According to HSE12s, tetragonal AgScS2 (P-421m, no. 113) has an elastic Debye temperature of 340.4 K.
At the DFT (PBEsol) level, orthorhombic IrTiSi2 (Pmc21, no. 26) shows an elastic Debye temperature of 384.8 K.